Q: What does HSE06 hybrid DFT give for Ag2CdSnSe4 (Fmm2)?
A: The calculated energy band gap is 0.67 eV.

Q: What does DFT (PBEsol) give for the (10-11) surface of V2WMo2 (R-3m) (10.8 Å film)?
A: The calculated energy band gap is 0.00 eV.

Task: estimate the rVV10 result for a nanosheet of Pt₂S₁₀Sn₃ (C2/m) (thickness 1 layer).
Answer: calculated energy band gap 1.52 eV

Q: What does r2SCAN meta-GGA give for AlNi₂Si₃ (C222₁)?
A: The calculated energy band gap is 0.00 eV.

Task: estimate the HSE06 hybrid DFT result for LaCuRhGe2 (I-4m2).
Answer: calculated energy band gap 0.00 eV

Q: What does rVV10 give for a nanosheet of HfS₃Se₃Sn₂ (R3) (3L) (remark: doubtful: the gap is so narrow that the bands may be crossed or inverted)?
A: The calculated energy band gap is 0.05 eV.

Q: What does r2SCAN meta-GGA give for N₄ScZr₄(001) (I4/m) (thickness t = 4.5 Å)?
A: The calculated energy band gap is 0.00 eV.

Task: estimate the DFT (PBEsol) result for As₅Bi₂SbTe₆ (Pm).
Answer: calculated energy band gap 0.00 eV

Q: What does MS1 give for InSiS3 (P-31m)?
A: The calculated energy band gap is 1.99 eV.

Q: What does HSE06 hybrid DFT give for AlCa₆Ga₂La₃N₃ (C2/m)?
A: The calculated energy band gap is 0.00 eV.

Task: estimate the HSE06 hybrid DFT result for GaMgNi (P-62m).
Answer: calculated energy band gap 0.00 eV

Q: What does HSE06 hybrid DFT give for Ga₂Ge₂O₇(010) (P2₁/c) (thickness t = 4.9 Å)?
A: The calculated energy band gap is 3.82 eV.

Q: What does DFT (PBEsol) give for Mg2Pb3Se3S2 (Imm2)?
A: The calculated energy band gap is 0.68 eV.

Task: estimate the r2SCAN+SOC result for GaGeNb₄(101) (P4/mcc) (thickness t = 8.0 Å).
Answer: calculated energy band gap 0.00 eV

Q: What does HSE06 hybrid DFT give for a (100) film of CoSn2 (about 13 Å thick, with Ge for the outermost Sn)?
A: The calculated energy band gap is 0.00 eV.

Q: What does MS-PBEl give for BaHfS₄Sr (I4mm)?
A: The calculated energy band gap is 0.96 eV.

Q: What does HSE06 hybrid DFT give for the (110) surface of K2Li2SnTe4 (Fmm2) (8.6 Å film)?
A: The calculated energy band gap is 2.24 eV.

Task: estimate the HSE06 hybrid DFT result for MgS₂SeZn₂(100) (Imm2) (thickness t = 7.8 Å).
Answer: calculated energy band gap 3.45 eV

Task: estimate the MGGAC result for the (100) surface of Sc3SeS2 (Immm) (7.4 Å film).
Answer: calculated energy band gap 0.00 eV

Q: What does r2SCAN+D3(BJ) give for HfTiS3Se (P1)?
A: The calculated energy band gap is 0.46 eV.

Task: estimate the HSE12s result for GaMn₃(10-10) (P6₃/mmc) (thickness t = 8.8 Å) (remark: not the ground state).
Answer: calculated energy band gap 0.00 eV
In experiments on bulk GaMn3 (tetragonal DO22, I4/mmm), the band gap is 0 eV (a metal, no gap).

Task: estimate the HSE06@PBE result for CKNSe (Pbcm).
Answer: calculated energy band gap 4.71 eV

Task: estimate the r2SCAN meta-GGA result for hexagonal close-packed yttrium.
Answer: calculated energy band gap 0.00 eV
In experiments on it, the band gap is 0 eV (α, a metal, no gap).

Q: What does HISS give for Cu₂Se₃Si(100) (Imm2) (thickness t = 11.7 Å)?
A: The calculated energy band gap is 1.25 eV.

Task: estimate the DFT (PBEsol) result for a slab cut parallel to the (100) plane of C₅Ta₄W (~14 Å thick ({211} of the parent cubic lattice), outermost Ta replaced by Hf).
Answer: calculated energy band gap 0.00 eV

Q: What does HSE06 hybrid DFT give for Mo₆Nb₂W(001) (C2/m) (thickness t = 9.8 Å)?
A: The calculated energy band gap is 0.00 eV.

Task: estimate the HISS result for Co₈NiPtRh (Cm).
Answer: calculated energy band gap 0.00 eV

Task: estimate the HSE06 hybrid DFT result for MoTiV₂ (F-43m).
Answer: calculated energy band gap 0.00 eV

Task: estimate the N12 result for OPRhY (P4/nmm).
Answer: calculated energy band gap 0.00 eV

Task: estimate the PBEsol0 result for H₄In₄K₃RbSb₄ (R3m).
Answer: calculated energy band gap 1.99 eV

Q: What does r2SCAN meta-GGA give for AlIn₂PdPt₂Zr₃ (Amm2)?
A: The calculated energy band gap is 0.00 eV.

Task: estimate the DFT (PBEsol) result for Co₄NiPt(11-20) (P6/mmm) (thickness t = 4.0 Å).
Answer: calculated energy band gap 0.00 eV